Simulation summary

Within DFT (r2SCAN), rhombohedral Cu₃VTe₃Se (R3m, #160) is found to have a density-of-states mass of the electrons of 4.599 mₑ, an electron mass in the lightest direction of 2.20 mₑ, an electron mass in the heaviest direction of 2.25 mₑ, an electrons' distance to the next band at their edge of 0.26 eV, a density-of-states mass of the holes of 0.461 mₑ and a hole mass in the lightest direction of 0.411 mₑ.